Computed values

- dissociation of adsorbed POF$_3$ into adsorbed PF$_2$O and F on Pt(111): harmonic transition-state theory on optB88-vdW//rev-vdW-DF2 (remark: the same calculation in rev-vdW-DF2 missed its lab check on barriers; the saddle is mainly another motion than the bond's breaking) log10 k$_{fwd}$ (s⁻¹) at 200 °C 3.5, log10 k$_{fwd}$ (s⁻¹) at 300 °C 4.8, log10 k$_{fwd}$ (s⁻¹) at 400 °C 5.7, log10 of the backward rate constant in site⁻¹ s⁻¹ at 300 °C and unit coverages 7.6, common logarithm of the reaction probability per molecule striking the surface from the gas at 300 °C -7.6
- dinickel silicide (space group Pnma), substitutional W on the Si site, rich limits set by the pure elements or spontaneous vacancies, ignoring other compounds: PBEsol on r2SCAN geometries (remark: not checked against measurements) dissolution energy of W from bulk W (Ni-rich) 1.12 eV, dissolution energy of W from bulk W (Si-rich) 3.00 eV
- amorphous Ga-Zn oxide (Ga:Zn = 2:1), Ga atom (bonded to 5 O; 3.29 Å from the defect) at an O vacancy holding one H (charge -1; as H on metal; the missing O was bonded to 2 Ga and 1 Zn; nearest metals Ga at 1.7 Å, Zn at 2.0 Å, Ga at 2.5 Å, Zn at 3.0 Å and Ga at 3.1 Å): HSE06 on r2SCAN geometries (remark: such values missed their lab check; a learned potential made the glass; metals trap two of the electrons) NQCC C_Q for Ga-71 11.1 MHz
- an intermediate of the gas-phase ligand exchange MoCl4 + Al(C2H5)3 → Mo(C2H5)Cl3 + Al(C2H5)2Cl, triplet, with both the old and the new bonds: ωB97X-V Al-Cl bond distance (bond that forms during the reaction) 2.21 Å, Mayer bond order (MBO) of the Al–Cl bond created during the reaction 0.77
- zinc telluride, substitutional C on the Te site, charge -2: PBEsol (partly with r2SCAN force constants) + T-matrix (remark: not checked against measurements; the defect's scattering is probably a little low; a charged defect's resonance can depend on the cell's size) minimum resonant phonon-scattering frequency, sharp or broad, from the phase shifts δ(ω) 2.3 THz
- amorphous indium gallium zinc oxide with an atomic ratio of In:Ga:Zn = 3:1:1, H atom (of a hydroxyl; nearest O at 1.003 and 1.63 Å; its O has In at 2.20 Å (which has 5 O), In at 2.22 Å (5 O), In at 2.40 Å (6 O)) at interstitial H (charge +1; as a hydroxyl; nearest metals In at 2.6 Å, Ga at 2.7 Å, In at 2.7 Å, In at 2.8 Å and In at 2.8 Å): DFT (r2SCAN) (remark: such values missed their lab check, which had only other elements; a learned potential made the glass) nuclear quadrupole coupling constant C_Q of ²H 0.184 MHz, EFG asymmetry parameter η 0.09
- reaction Al(CH3)3* → Al(CH3)2* + CH3* on Al-terminated γ-TiAl(110) precovered with 4.4 N(CH3)2 per nm², 1.37 nm² cell: r2SCAN+rVV10//rev-vdW-DF2 (remark: the same calculation in rev-vdW-DF2 missed its lab check on clean surfaces' barriers; an adsorbed state may be short-lived; it may split as it lands; the saddle has no imaginary mode on a rigid slab; the layer rearranges into a higher form than its reference, and a lower one may exist; the slab's lower magnetic state isn't used) activation energy from the adsorbed reactant 1.30 eV
- amorphous HfO$_2$ film on a monolayer of WSe$_2$, Hf atom (bonded to 6 O at 1.98 to 2.34 Å; 2.4 Å from the defect's centre; 2.5 Å into the amorphous HfO2 from the interface) at an O vacancy (charge +2; 1.5 Å into the amorphous HfO2 from the interface) in a stack: r2SCAN ΔSCF on HSE06+D3(BJ) geometries (remark: atoms' shifts narrowly missed their lab check; one small model of the interface; includes a wider rearrangement of the stack; the frozen core made Hf's shifts 21% too large in test molecules) Hf 4f CLS vs. the same atom with the defect absent 0.55 eV
- Pd incorporated at one Si lattice site in the surface plane of NiSi(010) with mixed Ni–Si termination, axes b < a < c: rev-vdW-DF2 height of Pd relative to the top atomic plane of the clean surface 0.30 Å, Pd displacement from the ideal lattice site 0.61 Å, nearest-neighbor Pd–Ni distance 2.55 Å, nearest-neighbor Pd–Si distance 2.60 Å, Bader effective charge of Pd -0.28 e, Δr$_{max}$ (host atoms) 0.33 Å
- α-quartz SiO2(0001) with 9.7 F per nm², etch step (*O)SiF3 + CHF3(g) → *OCHF2 + SiF4(g) (CHF3 breaking the last Si-O back bond; once the site has reacted with 1 HF), 1.44 nm² cell: r2SCAN+rVV10 ZPVE term in ΔE$_r$ (sep. reactants → sep. products) 0.01 eV
- SiO$_2$ layer on Si$_{0.5}$Ge$_{0.5}$(001) strained to match silicon in-plane, Si dangling bond (backed by two Si and one Ge, a centre of the Pb family) near the interface, 0.9 Å into the Si0.5Ge0.5 from interface 1, total charge 0, reaction: Si-H + H′2 → Si-H′ + HH′: RPBE (remark: one path at one site in one model; the same calculation in HSE06 missed its lab check) forward barrier height 2.39 eV
- ferroelectric orthorhombic hafnium dioxide, substitutional Ta on the Hf site paired with substitutional C on the O site, charge -3, at a 4-fold site of O, C1 symmetry, local vibrational mode: the only one, mainly a stretch of Ta-C: DFT (r2SCAN) kinetic energy distribution (KED) fraction for the C atom in the defect 0.85
- Rh(C2H4)2(acac) adsorbed on Rh(211) precovered with 7.9 O per nm², 1.78 nm² cell, acac: acetylacetonate: RPBE//rev-vdW-DF2 (remark: the same calculation in rev-vdW-DF2 missed its lab check on clean surfaces; the surface itself rearranges; it binds differently on the clean surface) change in adsorption energy relative to the clean surface (positive = weaker binding) 0.37 eV
- zircon-type hafnium orthosilicate, substitutional P on the Si site paired with substitutional P on the Si site, charge -1, spin 1/2, about C1 symmetry, nucleus: Hf with 8 O at 2.11 to 2.34 Å, 3.78 Å from the atom with the most spin: DD-PBE0 on HSE06 geometries (remark: this charge is never the stable one) local spin population from Voronoi analysis 0.017 electrons
- zirconium disilicide (space group Cmcm): RPBE on rescaled r2SCAN geometries Fermi-level density of states D(E$_F$) of the bulk crystal 0.232 states/(eV atom)
- O-site C near the a-Al$_2$O$_3$/a-InGaZn$_4$O$_7$ interface, 0.3 Å into the amorphous Al2O3 from interface 1: TASK (remark: one site in one model; a metastable level in HSE06; the same calculation in HSE06 missed its lab check) ε(+1/0) − E$_{VBM}$, a-InGaZn$_4$O$_7$ 1.29 eV, ε(0/-1) − E$_{VBM}$, a-InGaZn$_4$O$_7$ 1.87 eV